Simulation summary

| Formula | Space group | System | Functional | N(E) within ~0.4 eV of E_F [states/eV per atom] |
|---|---|---|---|---|
| tetragonal La2Rh3CuAl4 | P-4m2, #115 | Pt_Cu center, 1 of 4 replaced | rev-vdW-DF2 | 0.716 |
| tetragonal Ca2Ir4NiP3 | P-4m2, #115 | O_i^{×} center, 30-atom simulation cell | HSE | 0.406 |
| tetragonal Zr4CoGa | P4/mcc, #124 | Va_Co^{×} center, 24-atom simulation cell | HSE | 0.955 |
| monoclinic Pb3Sn2HgTe6 | Pm, #6 | - | r²SCAN | 0.152 |